Calculated properties

At the r2SCAN level, BaRh2Zn (space group R3m) shows an unscreened Drude plasma frequency ħω_p of 2.96 eV, a minimum Drude plasma frequency over polarization directions of 1.69 eV, a lowest volume plasmon energy E$_p$ of 9.50 eV, a localised surface plasmon Q factor (−ε$_1$/ε$_2$) for 633 nm light of 0.04, a solar absorptance at zero transmittance of 49 % and a visible transmittance T$_{vis}$ at a film thickness of 10 nm of 30 %.
At the r2SCAN level, hexagonal uranium niobium boride UNbB$_4$ (space group P6/mmm) shows an unscreened Drude plasma frequency ħω_p of 3.48 eV, a minimum Drude plasma frequency over polarization directions of 2.46 eV, a lowest volume plasmon energy E$_p$ of 21.05 eV, a localised surface plasmon Q factor (−ε$_1$/ε$_2$) for 633 nm light of 0.01, a solar absorptance at zero transmittance of 40 % and a visible transmittance T$_{vis}$ at a film thickness of 10 nm of 18 %.
According to r2SCAN, orthorhombic chromium monoboride has an unscreened Drude plasma frequency ħω_p of 3.58 eV, a lowest volume plasmon energy E$_p$ of 10.53 eV, a localised surface plasmon Q factor (−ε$_1$/ε$_2$) for 633 nm light of 0.21, a solar absorptance at zero transmittance of 39 %, a visible transmittance T$_{vis}$ at a film thickness of 10 nm of 28 % and an average interband ε₂ between 800 and 2500 nm of 55.
According to r2SCAN, trigonal intermetallic Li$_2$Sr$_3$Tl (space group P$\bar{3}$m1) has an unscreened Drude plasma frequency ħω_p of 2.13 eV, a lowest volume plasmon energy E$_p$ of 6.07 eV, a localised surface plasmon Q factor (−ε$_1$/ε$_2$) for 633 nm light of 0.33, a solar absorptance at zero transmittance of 40 %, a visible transmittance T$_{vis}$ at a film thickness of 10 nm of 42 % and a spectral extent of optical hyperbolicity of 0.00 eV.
According to r2SCAN, trigonal intermetallic V$_4$W$_3$Ru$_2$ (space group P$\bar{3}$m1) has an unscreened Drude plasma frequency ħω_p of 4.48 eV, a minimum Drude plasma frequency over polarization directions of 4.01 eV, a lowest volume plasmon energy E$_p$ of 11.16 eV, a solar absorptance at zero transmittance of 35 %, a visible transmittance T$_{vis}$ at a film thickness of 10 nm of 11 % and a spectral extent of optical hyperbolicity of 0.00 eV.
According to r2SCAN, rhombohedral intermetallic Sc$_4$Pt$_2$Cu (space group R$\bar{3}$m) has an unscreened Drude plasma frequency ħω_p of 3.34 eV, a minimum Drude plasma frequency over polarization directions of 3.23 eV, a lowest volume plasmon energy E$_p$ of 12.12 eV, a localised surface plasmon Q factor (−ε$_1$/ε$_2$) for 633 nm light of 0.41, a solar absorptance at zero transmittance of 47 % and a visible transmittance T$_{vis}$ at a film thickness of 10 nm of 49 %.
According to r2SCAN, tetragonal intermetallic Li$_4$Ca$_5$Pt$_4$ (space group I4/m) has an unscreened Drude plasma frequency ħω_p of 2.66 eV, a minimum Drude plasma frequency over polarization directions of 2.46 eV, a lowest volume plasmon energy E$_p$ of 7.48 eV, a localised surface plasmon Q factor (−ε$_1$/ε$_2$) for 633 nm light of 0.47, a solar absorptance at zero transmittance of 44 % and a visible transmittance T$_{vis}$ at a film thickness of 10 nm of 43 %.
According to r2SCAN, orthorhombic intermetallic La$_3$Ru$_3$Al (space group Cmcm) has an unscreened Drude plasma frequency ħω_p of 3.08 eV, a minimum Drude plasma frequency over polarization directions of 2.34 eV, a lowest volume plasmon energy E$_p$ of 11.84 eV, a solar absorptance at zero transmittance of 40 %, a visible transmittance T$_{vis}$ at a film thickness of 10 nm of 17 % and a spectral extent of optical hyperbolicity of 0.00 eV.
According to r2SCAN, rhombohedral Hf$_2$PS (space group R3m) has an unscreened Drude plasma frequency ħω_p of 4.35 eV, a minimum Drude plasma frequency over polarization directions of 4.04 eV, a lowest volume plasmon energy E$_p$ of 20.28 eV, a localised surface plasmon Q factor (−ε$_1$/ε$_2$) for 633 nm light of 0.32, a solar absorptance at zero transmittance of 42 % and a visible transmittance T$_{vis}$ at a film thickness of 10 nm of 28 %.
At the r2SCAN level, monoclinic praseodymium nickel boride Pr$_2$Ni$_5$B$_4$ (space group C2/m) shows an unscreened Drude plasma frequency ħω_p of 3.01 eV, a minimum Drude plasma frequency over polarization directions of 2.19 eV, a lowest volume plasmon energy E$_p$ of 15.83 eV, a localised surface plasmon Q factor (−ε$_1$/ε$_2$) for 633 nm light of 0.07, a solar absorptance at zero transmittance of 45 % and a visible transmittance T$_{vis}$ at a film thickness of 10 nm of 29 %.
At the r2SCAN level, tetragonal intermetallic Y$_3$ScRu$_4$ (space group P4/mmm) shows an unscreened Drude plasma frequency ħω_p of 6.47 eV, a minimum Drude plasma frequency over polarization directions of 5.70 eV, a lowest volume plasmon energy E$_p$ of 10.91 eV, a solar absorptance at zero transmittance of 40 %, a visible transmittance T$_{vis}$ at a film thickness of 10 nm of 37 % and a spectral extent of optical hyperbolicity of 0.00 eV.
According to r2SCAN, orthorhombic intermetallic MgGa$_3$Sn (space group Pmmn) has an unscreened Drude plasma frequency ħω_p of 6.97 eV, a minimum Drude plasma frequency over polarization directions of 6.74 eV, a lowest volume plasmon energy E$_p$ of 13.38 eV, a localised surface plasmon Q factor (−ε$_1$/ε$_2$) for 633 nm light of 0.94, a solar absorptance at zero transmittance of 19 % and a visible transmittance T$_{vis}$ at a film thickness of 10 nm of 10 %.
At the r2SCAN+rVV10 level, Sr3PdSn3Bi2 (space group P-62m) shows an unscreened Drude plasma frequency ħω_p of 4.02 eV, a minimum Drude plasma frequency over polarization directions of 3.59 eV, a lowest volume plasmon energy E$_p$ of 11.16 eV, a solar absorptance at zero transmittance of 46 %, a visible transmittance T$_{vis}$ at a film thickness of 10 nm of 29 % and a spectral extent of optical hyperbolicity of 0.00 eV.
At the r2SCAN level, pyrite-type NiAs2 (space group Pa-3) shows an unscreened Drude plasma frequency ħω_p of 2.38 eV, a lowest volume plasmon energy E$_p$ of 20.65 eV, a solar absorptance at zero transmittance of 41 %, a visible transmittance T$_{vis}$ at a film thickness of 10 nm of 11 % and an average interband ε₂ between 800 and 2500 nm of 28.
At the r2SCAN level, rhombohedral intermetallic Sc$_3$MgCu$_4$ (space group R$\bar{3}$m) shows an unscreened Drude plasma frequency ħω_p of 4.47 eV, a minimum Drude plasma frequency over polarization directions of 4.37 eV, a lowest volume plasmon energy E$_p$ of 12.88 eV, a localised surface plasmon Q factor (−ε$_1$/ε$_2$) for 633 nm light of 0.65, a solar absorptance at zero transmittance of 36 % and a visible transmittance T$_{vis}$ at a film thickness of 10 nm of 50 %.
According to r2SCAN, tetragonal lanthanum magnesium silicide La$_2$MgSi$_2$ (space group P4/mbm) has an unscreened Drude plasma frequency ħω_p of 2.41 eV, a minimum Drude plasma frequency over polarization directions of 2.30 eV, a lowest volume plasmon energy E$_p$ of 13.30 eV, a solar absorptance at zero transmittance of 52 %, a visible transmittance T$_{vis}$ at a film thickness of 10 nm of 20 % and a spectral extent of optical hyperbolicity of 0.00 eV.
At the r2SCAN level, rhombohedral intermetallic Mg$_2$Co$_3$Cu (space group R$\bar{3}$m) shows an unscreened Drude plasma frequency ħω_p of 6.05 eV, a minimum Drude plasma frequency over polarization directions of 5.63 eV, a lowest volume plasmon energy E$_p$ of 12.33 eV, a localised surface plasmon Q factor (−ε$_1$/ε$_2$) for 633 nm light of 0.54, a solar absorptance at zero transmittance of 32 % and a visible transmittance T$_{vis}$ at a film thickness of 10 nm of 29 %.
At the r2SCAN level, monoclinic copper palladium selenide CuPdSe$_4$ (space group P2/c) shows an unscreened Drude plasma frequency ħω_p of 2.76 eV, a minimum Drude plasma frequency over polarization directions of 2.61 eV, a lowest volume plasmon energy E$_p$ of 19.02 eV, a solar absorptance at zero transmittance of 52 %, a visible transmittance T$_{vis}$ at a film thickness of 10 nm of 25 % and a spectral extent of optical hyperbolicity of 0.00 eV.
At the r2SCAN level, Mg3Ag2Au (space group P-3m1) shows an unscreened Drude plasma frequency ħω_p of 7.94 eV, a minimum Drude plasma frequency over polarization directions of 7.74 eV, a lowest volume plasmon energy E$_p$ of 7.92 eV, a localised surface plasmon Q factor (−ε$_1$/ε$_2$) for 633 nm light of 0.78, a solar absorptance at zero transmittance of 17 % and a visible transmittance T$_{vis}$ at a film thickness of 10 nm of 20 %.
At the r2SCAN level, TbPt2Sn (space group #194) shows an unscreened Drude plasma frequency ħω_p of 4.88 eV, a minimum Drude plasma frequency over polarization directions of 3.38 eV, a lowest volume plasmon energy E$_p$ of 13.57 eV, a localised surface plasmon Q factor (−ε$_1$/ε$_2$) for 633 nm light of 0.27, a solar absorptance at zero transmittance of 43 % and a visible transmittance T$_{vis}$ at a film thickness of 10 nm of 44 %.
According to r2SCAN, tetragonal intermetallic Sc$_3$RhGa$_{12}$ (space group P4/mmm) has an unscreened Drude plasma frequency ħω_p of 4.50 eV, a minimum Drude plasma frequency over polarization directions of 3.30 eV, a lowest volume plasmon energy E$_p$ of 14.62 eV, a localised surface plasmon Q factor (−ε$_1$/ε$_2$) for 633 nm light of 0.20, a solar absorptance at zero transmittance of 32 % and a visible transmittance T$_{vis}$ at a film thickness of 10 nm of 13 %.
At the r2SCAN level, rhombohedral intermetallic SrIr$_2$Zn (space group R$\bar{3}$m) shows an unscreened Drude plasma frequency ħω_p of 2.84 eV, a minimum Drude plasma frequency over polarization directions of 1.08 eV, a lowest volume plasmon energy E$_p$ of 6.70 eV, a solar absorptance at zero transmittance of 48 %, a visible transmittance T$_{vis}$ at a film thickness of 10 nm of 42 % and a spectral extent of optical hyperbolicity of 0.51 eV.
According to r2SCAN, trigonal BiMgTeO$_6$ (space group P$\bar{3}$1c) has an unscreened Drude plasma frequency ħω_p of 2.62 eV, a minimum Drude plasma frequency over polarization directions of 2.39 eV, a lowest volume plasmon energy E$_p$ of 18.12 eV, an interband threshold energy E$_{ib}$ of 1.07 eV, a solar absorptance at zero transmittance of 77 % and a visible transmittance T$_{vis}$ at a film thickness of 10 nm of 74 %.
According to r2SCAN, orthorhombic intermetallic Ag$_5$Al$_3$ (space group Pmm2) has an unscreened Drude plasma frequency ħω_p of 7.32 eV, a minimum Drude plasma frequency over polarization directions of 6.61 eV, a lowest volume plasmon energy E$_p$ of 9.31 eV, a localised surface plasmon Q factor (−ε$_1$/ε$_2$) for 633 nm light of 1.4, a solar absorptance at zero transmittance of 21 % and a visible transmittance T$_{vis}$ at a film thickness of 10 nm of 25 %.